Calculated properties

VSn2–diamond (100) interface
functional: r2SCAN with HSE06 band edges
remark: this method failed its lab check
Schottky barrier Φn: 4.31 eV
Schottky barrier Φp: 0.99 eV

vertical InSe/GeBi2Te4 heterostructure of monolayers
functional: r2SCAN+rVV10 with HSE06 band edges
remark: this method failed a lab check: barrier for holes
valence-band offset (bottom layer minus the top layer): 1.090 eV